Crystal	Case	Functional	Remark	Quadrupole coupling C_Q of ⁶⁷Zn [MHz]
non-crystalline InGaZnO₄ formed by cooling at 3 kelvin per picosecond	Zn atom (bonded to 4 O; 3.99 Å from the defect) at an O vacancy (charge +2; the missing O was bonded to 2 In and 2 Ga; nearest metals Ga at 2.0 Å, Ga at 2.3 Å, In at 2.5 Å, In at 2.5 Å and Ga at 3.0 Å)	HSE06 on r2SCAN geometries	such values missed their lab check; a learned potential made the glass	-15.5